First-principles data

crystal; symmetry; system; theory; remark; result
one Na atom on free-standing graphene with a Stone-Wales defect; -; -; rev-vdW-DF2 on r²SCAN+rVV10 geometries; the same calculation in r2SCAN+rVV10 missed its lab check; "−ΔE_ads at the most stable site, relative to the free atom 1.13 eV; energy at the penetration transition state, referenced to the free atom 7.08 eV; lowest-energy-site energy with respect to an adatom on the pristine monolayer -0.42 eV; energy at the top of the pass-through path measured from the adatom state on the pristine monolayer 7.79 eV"
single Mo atom on freestanding monolayer h-BN with one B vacancy; -; -; RPBE on r²SCAN+rVV10 geometries; the same calculation in r2SCAN+rVV10 missed its lab check; "−ΔE_ads at the most stable site, relative to the free atom 8.86 eV; energy at the penetration transition state, referenced to the free atom -6.74 eV; lowest-energy-site energy with respect to an adatom on the pristine monolayer -8.99 eV; energy at the top of the pass-through path measured from the adatom state on the pristine monolayer -6.87 eV"
cubic Ir; Fm-3m; Al_Ir-C_i pair, separated by 2.18 Å, 4 host atoms adjacent to both, 5 Ir around C, 108-site supercell; PBEsol on rescaled r²SCAN geometries; "not checked against measurements; the interaction reaches far, so further shells and periodic images may matter"; binding energy Eb (positive values indicate an attractive interaction) 0.019 eV
single Mo atom on free-standing graphene with an N-doped divacancy (4 rim C atoms replaced by N); -; -; RPBE on r²SCAN+rVV10 geometries; the same calculation in r2SCAN+rVV10 missed its lab check; "−ΔE_ads at the most stable site, relative to the free atom 5.28 eV; energy at the penetration transition state, referenced to the free atom -4.69 eV; lowest-energy-site energy with respect to an adatom on the pristine monolayer -5.46 eV; energy at the top of the pass-through path measured from the adatom state on the pristine monolayer -4.87 eV"
isolated Hf atom on defective free-standing ML 1T-HfS2 (one V_S, upper S sublayer); -; -; RPBE on r²SCAN+rVV10 geometries; "the same calculation in r2SCAN+rVV10 missed its lab check; a site away from the opening is lower"; "−ΔE_ads at the most stable site, relative to the free atom 4.61 eV; lowest-energy-site energy with respect to an adatom on the pristine monolayer -0.42 eV"
one Cr adatom on free-standing monolayer 1H-MoS2 with three vacant S columns around one ring; -; -; HSE06+rVV10 on r²SCAN+rVV10 geometries; the same calculation in r2SCAN+rVV10 missed its lab check; "−ΔE_ads at the most stable site, relative to the free atom 3.20 eV; energy at the penetration transition state, referenced to the free atom -1.35 eV; lowest-energy-site energy with respect to an adatom on the pristine monolayer -1.98 eV; energy at the top of the pass-through path measured from the adatom state on the pristine monolayer -0.14 eV"
isolated Ag atom on defective free-standing ML 1T-ZrS2 (one V_S, upper S sublayer); -; -; HSE06+rVV10 on r²SCAN+rVV10 geometries; the same calculation in r2SCAN+rVV10 missed its lab check; "−ΔE_ads at the most stable site, relative to the free atom 2.80 eV; energy at the penetration transition state, referenced to the free atom 0.14 eV; lowest-energy-site energy with respect to an adatom on the pristine monolayer -1.24 eV; energy at the top of the pass-through path measured from the adatom state on the pristine monolayer 1.70 eV"
one Sr atom on free-standing graphene with a six-atom hole (one ring) whose 6 rim atoms are replaced by N; -; -; HSE06+rVV10 on r²SCAN+rVV10 geometries; the same calculation in r2SCAN+rVV10 missed its lab check; "−ΔE_ads at the most stable site, relative to the free atom 7.40 eV; lowest-energy-site energy with respect to an adatom on the pristine monolayer -6.39 eV"
cubic Al; Fm-3m; Cu_Al-N_i pair, separated by 4.36 Å, 1 host atom adjacent to both, 4 Al around N, 108-site supercell; RPBE on rescaled r²SCAN geometries; "not checked against measurements; takes r2SCAN's k-mesh correction, which is too large for this functional; may not be converged with the k-mesh"; binding energy Eb (positive values indicate an attractive interaction) 0.026 eV
single Ru adatom on a free-standing pristine 1T-HfSe2 monolayer; -; -; r²SCAN+rVV10; "this method missed its lab check; may not be converged"; "−ΔE_ads at the most stable site, relative to the free atom 4.33 eV; energy at the penetration transition state, referenced to the free atom -2.61 eV; energy of the Ru atom at its global minimum site, bulk Ru as reference 2.34 eV; energy at the through-sheet saddle point with respect to bulk ruthenium 4.07 eV"
single Co atom on unsupported 1H-phase MoSe2 monolayer with a Mo vacancy and three of the Se atoms bonded to it also missing, cut from the upper face; -; -; r²SCAN+rVV10; this method missed its lab check; "−ΔE_ads at the most stable site, relative to the free atom 4.94 eV; energy of the Co atom at its global minimum site, bulk Co as reference -0.05 eV; lowest-energy-site energy with respect to an adatom on the pristine monolayer -2.94 eV"
tetragonal Al2Cu; I4/mcm; pair of C atoms occupying interstitial sites, structure: θ phase, supercell size: 96 sites; RPBE on rescaled r²SCAN geometries; not checked against measurements; binding energy of the lowest-energy configuration found (positive = attractive) 0.402 eV